C14 Laves phase Au<sub>2</sub>K by r2SCAN, harmonic -> 1D u<sub>rms</sub>(Au) at 298 K (r2SCAN) 0.109 angstrom